First-principles data

We ran DFT (r2SCAN) on CsCl-type TbZn (remark: 4f levels left out) and found that its calculated electronic band gap is 0.0 eV.
We ran hybrid DFT (HSE06) on the barium lanthanum magnesium oxide BaLa2MgO5 in I4/mcm, #140 and found that its calculated electronic band gap is 5.0 eV.
We ran DD-r²SCANH with spin-orbit coupling on Hg2P3Cl in C2/c, #15 and found that its calculated electronic band gap is 1.8 eV.
When the cesium beryllium arsenide CsBeAs in Imma, #74 is calculated with DFT (r2SCAN), the calculated electronic band gap is 1.8 eV.